crystal & case & functional & greatest force pulling the fragment of 1 Ru and 1 Cl back [eV/Å] & rise of the fragment of 1 Ru and 1 Cl at the greatest force [Å] & angle of its flight from the normal (as the fragment of 1 Ru and 1 Cl comes clear) [degrees] & kinetic energy of its lateral motion (as the fragment of 1 Ru and 1 Cl comes clear) [eV] & kinetic energy of its rotation and vibration (as the fragment of 1 Ru and 1 Cl comes clear) [eV] & kinetic energy of the slab (as the fragment of 1 Ru and 1 Cl comes clear) [eV] \\
\hline
surface obtained by adding 5.3 Cl atoms per nm² to bare Ru(0001) & recoil ejection of RuCl from the surface, kick along the outward normal to the group fragment of 1 Ru and 1 Cl as a whole with ligands that it shared with its neighbours, which has 9 Ru-Ru and 2 Cl-Ru bonds to the surface and whose Ru lies 1.96 Å below the highest atom, 0.76 nm² cell at 0 K, one trajectory after a recoil of 9.321 eV & r2SCAN molecular dynamics & 3.38 & 0.54 & 27 & 0.10 & 0.41 & 0.26 \\